Calculated properties

One Cl atom captured by the Sc monovacancy in Al₃Sc (space group Pm3̄m, cubic) (Cl coordination: 12 Al, incl. E_f(V_Sc) vs. elemental Sc, Cl source: Cl₂ gas) was studied in DFT (r2SCAN) (remark: not checked against measurements), where its solution energy E_sol excluding zero-point energy equals 3.29 eV and its dissolution energy including zero-point vibrational energy equals 3.30 eV. The point defect Li(Ru) in Ru (space group P6₃/mmc, hexagonal) was studied in DFT (r2SCAN) (remark: not checked against measurements), where its solution energy of Li relative to bulk Li equals 1.04 eV.